formula; space group; theory; static permittivity
BaLa2O4; Pnma, orthorhombic; r2SCAN; 28.0
tellurium trioxide (TeO3); Pnna, orthorhombic; r2SCAN; 8.6
YFeF5; C2/c, monoclinic; r2SCAN+U and HSE06; 7.3
Y2AgBiO6; R3, rhombohedral; r2SCAN; 14.1